Calculated properties

At the GGA-PBEsol level, Cu6Zn2Al in Immm, #71 shows a resistivity of a square wire of width 8 nm at 300 K of 11.4 uOhm cm.

At the r2SCAN meta-GGA level, alpha-VIr in Cmmm, #65 shows a ΔHf of -0.61 eV atom⁻¹.

At the r2SCAN+rVV10 level, YB in P63/mmc, #194 shows a ΔHf of -0.43 eV atom⁻¹.

At the r2SCAN+rVV10 level, TaV2S6 in P21/m, #11 shows an average volume per atom of 18.7 Å³ per atom.

At the r2SCAN meta-GGA level, TiC2 in C2/c shows a shear modulus of elasticity of 40 GPa and a Young's modulus E of 109 GPa.

According to r2SCAN with independent particles and HSE06's gap, at long wavelengths, Y4Si3H4Br4F10 in P-1 has a long-wavelength birefringence in the independent-particle approximation of 0.090 and a long-wavelength refractive index (IPA) of 1.74.

According to r2SCANh, ordered K0.875Na0.125NbO2F2 in Pm, #6 has a calculated electronic band gap of 3.82 eV.

At the r2SCAN meta-GGA level, MgZnNBr in Pna21 (remark: without LO-TO splitting) shows a highest optical phonon frequency at Γ of 723 cm^-1.

According to Boltzmann equation in the hybrid HSE06, K2ZnSiS4 in C2/c, #15 (temperature: 300) has a phonon ⟨Γ/ω⟩ at 300 K (HSE06, BTE) of 10.50 %.

At the HSE06 hybrid DFT level, RbMoBr4 in P21/c, #14 shows a calculated electronic band gap of 3.43 eV.

At the r2SCAN+rVV10 level, ordered NaBa0.75Sr0.25TiTaO6 in Cm, #8 shows a net magnetic moment μ of 0.00 μ_B/atom.

At the r2SCAN meta-GGA level, NaNbO2 in P63/mmc, #194 shows a static εr of 10.7.

At the HSE06+D3 level, SiAsTe in Pnna, #52 shows a ΔHf of -0.05 eV atom⁻¹.

At the r2SCAN meta-GGA level, CaPb2TeO6 in P-3, #147 shows a bulk modulus B of 23 GPa.

At the GGA-PBEsol level, ReB3 in P-6m2 shows a net magnetic moment μ of 0.00 μ_B/atom.

According to r2SCAN+rVV10, RuRh3In4 in R3, #146 has a shear modulus of elasticity of 49 GPa and a Young's modulus E of 135 GPa.

At the r2SCAN meta-GGA level, a (210) slab of Sr3NdO4 in Pm-3m, #221 shows an E_surf of 0.89 J/m².

At the r2SCAN meta-GGA level, CaMgAu4 in F-43m shows an average volume per atom of 20.2 Å³ per atom.

According to G0W0@r2SCAN, Au2Hg in Immm, #71 has a hot-electron lifetime at 2 eV (G0W0) of 14.9 fs, a hot-electron inelastic mean free path at 2 eV calculated with G0W0 of 18.7 nm, a hot-electron inelastic mean free path at 5 eV calculated with G0W0 of 4.9 nm, a G0W0 hole lifetime at 2 eV of 17.9 fs and an inelastic scattering length of holes at 2 eV in the G0W0 approximation of 17.7 nm.

At the r2SCAN meta-GGA level, BeCo2O4 in P63mc, #186 shows a ΔHf of -1.79 eV atom⁻¹.

According to r2SCAN meta-GGA, a (213) slab of Pd5AgHg2 in I4/mmm, #139 has an E_surf of 1.29 J/m².

At the phonons at Γ and the response to a field (r2SCAN) level, CuGe2P3 in Cc, #9 (temperature: 600, bands: hse06, carriers: electrons, doping: 19) shows a total (electronic + ionic) dielectric constant passed to AMSET of 17.2 and a ħω_po of 36 meV.

At the r2SCAN, harmonic level, BeAl2TiO6 in Pnma shows a lowest Γ-point optical phonon frequency (r2SCAN, negative if imaginary) of 167 cm^-1, a highest zone-centre mode frequency from r²SCAN, neglecting LO–TO splitting of 908 cm^-1, an ω_min at cell-doubling q-points (r2SCAN, negative if imaginary) of 96 cm^-1, a frequency of the most unstable phonon mode from r2SCAN (negative, or 0 if all modes are stable) of 0 cm^-1, a maximum phonon energy ħω_max (r²SCAN) of 1008 cm^-1 and a first moment of the normalized r2SCAN phonon density of states of 498 cm^-1.

At the r2SCAN meta-GGA level, the (10-1) surface of Sr2Pd9Sb3 in C2/c shows an E_surf of 0.91 J/m².

According to r2SCAN+rVV10, a (0001) slab of magnesium indium selenide (MgIn2Se4) in R-3m, #166 has an E_surf of 0.13 J/m².

At the r2SCAN meta-GGA level, a (01-18) slab of ordered LaGa0.5Al0.5O3 in R-3, #148 shows an E_surf of 1.44 J/m².

At the r2SCAN meta-GGA level, Ba2CaMg2PbSb3 in P-3m1, #164 shows a net magnetic moment μ of 0.00 μ_B/atom.

At the r2SCAN meta-GGA level, ordered K0.25Na0.75TaSi2O7 in P1, #1 shows a ΔHf of -2.97 eV atom⁻¹.

According to HSE06 hybrid DFT, orthorhombic lanthanum indate in Pnma, #62 has a net magnetic moment μ of 0.00 μ_B/atom.

According to r2SCAN+rVV10, a (11-20) slab of ordered InGe1.5Si0.5S in P3m1, #156 has an E_surf of 1.05 J/m².

At the HSE06+D3 level, trifluorosulfonium tetrafluoroborate ((SF3)(BF4)) in P213, #198 shows a calculated Eg (direct) of 7.77 eV, a crystal density of 2.21 g/cc and an E_hull (compound itself excluded from the hull) of 9 meV per atom.

At the r2SCAN meta-GGA level, CaN4 in I4/mmm shows a net magnetic moment μ of 0.00 μ_B/atom.